DFT results

With SevenNet-l3i5+D3(BJ) (machine-learned potential), we obtain for ZrS₂ (zirconium disulfide) (R3̄m, #166) a volume of 22 A^3/atom. Calculations on AgSn4 (P4/nbm) with GGA-PBEsol yield a lowest zone-center optical phonon frequency (negative if imaginary) of 36.99 cm⁻¹. Calculations on a La atom occupying a Ba lattice site (La_Ba) in AsBaSb (P2₁/m, #11) (on 1 of 8 sublattice sites) with r²SCAN yield a substitutional energy of -0.4 eV. With GGA-PBEsol, we obtain for BaCoO₆SrU (F4̄3m, #216) a ΔHf of -2.6 eV per atom. With HSE, we obtain for a neutral Ta-on-Ru antisite defect (Ta_Ru) in Ru₃Ta (P6₃/mmc, #194) (24 atoms per supercell) an electronic DOS in a window of about ±0.4 eV centered on the Fermi energy of 0.733 states/eV per atom. With GGA-PBEsol, we obtain for Ga₂La₂Zn₃ (C2/m, #12) a Debye temperature ΘD from the average sound velocity of 252.4 K. With r2SCAN+D3(BJ), we obtain for the neutral Cu vacancy (V_Cu) in Cu₆NbO₈ (Fm3̄m, #225) (30 atoms per supercell) an electronic DOS in a window of about ±0.4 eV centered on the Fermi energy of 0.404 states/eV per atom. With r2SCAN+SOC, we obtain for Ta4SnC2As (P-6m2) (remark: doubtful: it includes the strain energy of another functional's geometry) a ΔHf of -0.5 eV per atom.